ordered Hg0.25Zn0.75S (space group Amm2), ordered Ima2 structure | HSE06 | E_f: -0.74 eV/atom
C22H12Se4 (space group P-1) | PBEsol+D3(BJ) (remark: doubtful: it includes the strain energy of another functional's geometry) | E_f: 0.15 eV/atom
ordered NiWSi1.5Ge0.5 (space group P4mm) | optPBE-vdW | E_f: 0.08 eV/atom
YCrPt6 (space group P4/mmm) | PET-OMat-S (machine-learned potential) | E_f: -0.59 eV/atom